First-principles data

DFT-PBEsol gives O substituting for N (site 3 of 3) in Sc4InN5 (R-3m) (1 in 15) a computed largest gap near E$_{F}$ of 0.446 eV and a computed energy gap between occupied and unoccupied states of 0.000 eV.

HSE06@PBE predicts that a BGaAlP$_{3}$(010) slab (Imm2, no. 44) (t$_{film}$ = 7.2 Å) has a computed minimum vertical band gap of 1.768 eV.

DFT-PBEsol predicts that the (110) surface of Pb2SSe (P4mm) (15.3 Å film) has a surface formation energy of 0.3 J/m^2.

r²SCAN+rVV10 gives a neutral S vacancy in PdPt3S4 (Fmmm) (24-atom cell, from the pure elements) (remark: doubtful: it includes the strain energy of another functional's geometry) a defect formation energy of 3.9 eV.

DFT (r2SCAN) gives Pd$_{2}$SeO (Fmmm, no. 69) (remark: doubtful: it includes the strain energy of another functional's geometry) a mixing energy relative to PdO and PdSe in the P42/mmc structure of 188.6 meV atom⁻¹.

HSE06@PBE gives an Al$_{4}$GeO$_{8}$(001) slab (C2/m, no. 12) (t$_{film}$ = 7.6 Å) an electron affinity χ of 4.5 eV.

PET-MAD-S 1.6 (machine-learned potential) predicts that a neutral vacancy on the germanium sublattice in NbGe$_{2}$ (P3$_{2}$12, no. 153) (Ge-rich case, periodic cell with 27 atoms) has a defect formation energy of 1.1 eV.

DFT-PBE gives a sulfur-on-nitrogen substitution (next to 6 Zr) in ZrTiVN$_{3}$ (P$\bar{3}$m1, no. 164) (16.7% S substitution) a lattice constant a of 3.105 Å, a c of 15.82 Å, a mean dopant–neighbour distance over the 6 closest atoms of 2.655 Å and a ΔV$_{atom}$/V$_{atom}$ of 8.500 %.

DFT-PBEsol predicts that a tin-on-antimony substitution in marcasite-type RuSb$_{2}$ (1 out of 16) has a lattice constant a of 5.976 Å, a cell parameter along the b axis of 6.655 Å, a c of 3.174 Å, a mean dopant–neighbour distance over the 6 closest atoms of 2.873 Å and a ΔV$_{atom}$/V$_{atom}$ of 0.199 %.

DFT-PBE gives TaMoN$_{2}$ (P6$_{3}$/mmc, no. 194) a lattice constant a of 2.911 Å, a c of 11.50 Å, a crystallographic density D$_{x}$ of 12.01 g/cm3, a mean nearest-neighbor separation of 2.205 Å and a minimum interatomic distance of 2.199 Å.

PET-MAD-S 1.6 (machine-learned potential) gives Pd$_{5}$Pt$_{3}$GeSi$_{7}$ (Pm, no. 6) a bulk modulus of 156 GPa.

DFT-PBEsol gives Ga$_{4}$AlAs$_{5}$ (I$\bar{4}$, no. 82) a bulk modulus of 71 GPa.

PW91 gives Na$_{3}$AgSb$_{4}$Se$_{7}$S (Cm, no. 8) a harmonic mean of the directional hole effective masses of 0.541 m₀.

revPBE gives a boron-on-silicon substitution (3-fold site) in Si$_{2}$CGe (R3m, no. 160) (1 out of 14) a DOS near E$_{F}$ (about ±0.4 eV) of 0.209 states/eV per atom.

optB88-vdW gives a neutral vacancy on the gold sublattice (next to 4 Ag and 8 Au) in Ag$_{3}$Au$_{5}$ (I4/mmm, no. 139) (32-atom simulation cell) a DOS near E$_{F}$ (about ±0.4 eV) of 0.260 states/eV per atom.

r²SCAN+rVV10 predicts that a TiSi(010) slab (Cmmm, no. 65) (t$_{film}$ = 12.3 Å) (remark: doubtful: it includes the strain energy of another functional's geometry) has a surface formation energy of 1.4 J/m^2.